Simulation summary

Within DFT-PBE, the point defect Ru_Nb[0] in L12 NbRu₃ (supercell size: 32 atoms) is found to have an average DOS within approximately ±0.4 eV of the Fermi level of 1.085 states/eV per atom.
TaAs2 in C2/m (under -0.8% of biaxial strain in the (010) plane) was studied in DFT-PBEsol, where its calculated energy of the lowest unoccupied state relative to the highest occupied state equals 0.000 eV.
The point defect V_La[0] in hexagonal La₂O₃ in P6/mmm (supercell of 30 atoms, under oxygen-rich conditions) was studied in MACE-MPA-0 (machine-learned potential), where its energy of formation equals 1.3 eV.
Within DFT-PBE, Ti2HfCN2 in I4/mmm is found to have an average DOS within approximately ±0.4 eV of the Fermi level of 0.362 states/eV per atom.